Computed values

Q: What does PBE0-D3(BJ)/SMD//B3LYP-D4 give for the aqueous cleavage of the Si-N bond of Si(OH)3-NHSi(OH)3 (a cluster model of silicon nitride) by acid hydrolysis with H3O⁺ (3 further explicit waters, etchant at 1 mol/L, associative path) (remark: this method missed its lab check; ωB97M-V's Si-N barriers are far below those from measured etch rates)?
A: The Gibbs free energy of activation ΔG‡ at 25 °C for the greatest climb from the reactants or any previously reached minimum is 41.7 kJ/mol and the common logarithm of the transition-state theory (TST) rate per bond per second in 1 molar etchant at 25 °C is 5.5.

Q: What does harmonic transition-state theory on RPBE//rev-vdW-DF2 give for the reaction cyclo[C(CH2CH3)CH2CH2CH2CHCH]* → cyclo[C(CH2CH3)CH2CH2CHCHCH]* + H* on Ru(10-11)?
A: The base-10 logarithm of the forward reaction rate constant in s⁻¹ at 200 °C is 11.3, the base-10 logarithm of the forward reaction rate constant in s⁻¹ at 300 °C is 11.6, the base-10 logarithm of the forward reaction rate constant in s⁻¹ at 400 °C is 11.8 and the log10 of the site-normalized backward rate constant in s⁻¹ at unit coverages, 300 °C is 7.1.

Q: What does r2SCAN give for an O atom (neighbours Ga at 1.81 Å (which has 5 O), Zn at 2.00 Å (5 O), In at 2.06 Å (6 O), Zn at 2.45 Å (5 O); 2.5 Å from the defect) at interstitial H (charge -1; as H on metal; nearest metals Zn at 1.7 Å, Ga at 1.8 Å, Zn at 2.2 Å, Ga at 2.9 Å and Ga at 3.1 Å) in amorphous InGaZnO4 of low density (5.53 g/cm³) (remark: such values missed their lab check; a learned potential made the glass; usually not the lowest form at this charge; the sign means little, as η is near 1)?
A: The NQCC C_Q for ¹⁷O is -3.84 MHz and the electric field gradient asymmetry parameter is 0.90.

Task: estimate the r2SCAN result for Ru migration by the vacancy mechanism in Mo2C (Pbcn) (on Mo's site, paired with a vacancy of Mo, axes a < c < b).
Answer: QTAIM charge of Ru in the ground-state configuration 0.09 e, μ(Ru) in the lowest-energy state 0.0 μ_B, ΔV_rel (ground state) -5.9 Å3 and shortest Ru-C distance in the lowest-energy state 2.06 Å

Task: estimate the HSE06+rVV10 on r2SCAN+rVV10 geometries result for one Pb atom on free-standing graphene with a four-atom hole (one C and its three neighbours) whose 6 rim atoms each carry one H (remark: the same calculation in r2SCAN+rVV10 missed its lab check).
Answer: E_bind at the most favourable binding site, free-atom reference, positive when bound 1.47 eV, saddle-point energy for passing through, measured from the free-atom limit 0.28 eV, energy of the lowest-energy site referenced to the adatom on the pristine sheet -1.01 eV and relative energy of the pass-through transition state (zero: adatom on pristine sheet) 0.74 eV

Task: estimate the rev-vdW-DF2 result for the decomposition of adsorbed SiH3Cl to adsorbed SiH2Cl and adsorbed H on silicon-terminated HfSi(210) (indexed with b < c < a) (remark: not checked against measurements).
Answer: energy of reaction with all species adsorbed separately 0.01 eV

Q: What does PBEsol (partly with r2SCAN force constants) + T-matrix give for B-site As in BN (No. 216) (zero net charge) (remark: not checked against measurements; from a small supercell, whose images affect the defect strongly)?
A: The phonon-scattering resonance frequency f_res is 6.9 THz.

Task: estimate the PBEsol ΔSCF on r2SCAN+rVV10 geometries result for a Cl atom (bonded to 3 Mo of the surface) of reacted AlMe2Cl (split into C2H6Al (on Mo) and Cl (on Mo)) on clean (110) surface of molybdenum (coverage = 0.89/nm2) (remark: not checked against measurements; other products may be lower).
Answer: core-level Cl 2p3/2 binding-energy shift (relative to Cl bonded to Al in gaseous AlMe2Cl, after adding the adsorbate-free surface's work function) -1.12 eV

Q: What does r2SCAN-D4//ωB97X-D3(BJ) give for the gas-phase dissociative ionization e⁻ + MoMeF → MoMe⁺ + F + 2 e⁻ (remark: not checked against measurements)?
A: The thermochemical onset at 0 K is 12.74 eV.

Task: estimate the ωB97M-V//r2SCAN+rVV10 result for H2S adsorbed on hydroxylated monoclinic ZrO2(-111), with 2.3 terminal OH, 2.3 bridging OH and 2.3 H2O per nm² (coverage 0.75 per nm², intact) (remark: not checked against measurements).
Answer: ΔE_ads (negative means binding) -0.66 eV

Q: What does rev-vdW-DF2 give for SiI3OCH(CH3)2 adsorbed on the TiSi2 (131) facet terminated by silicon and titanium (C54 structure, a axis shortest, c axis longest) (remark: this method missed its lab check on binding energies; an adsorbate has partly split; some starts fell apart, so it may be short-lived)?
A: The adsorption free energy in the harmonic approximation at 200 °C and 10 Pa is -1.49 eV, the adsorption free energy in the harmonic approximation at 300 °C and 10 Pa is -1.19 eV and the adsorption free energy in the harmonic approximation at 400 °C and 10 Pa is -0.91 eV.

Q: What does B3LYP-D4/C-PCM give for the third transition state in the aqueous cleavage of the Si-O bond of Si(OH)3-OSiH3 (a cluster model of SiO2) by water (helped by NH4⁺) (3 further explicit waters, etchant at 1 mol/L, associative path; at this point: Si-O breaks)?
A: The Si–O distance to the leaving group is 2.190 Å and the imaginary frequency magnitude is 121 1/cm.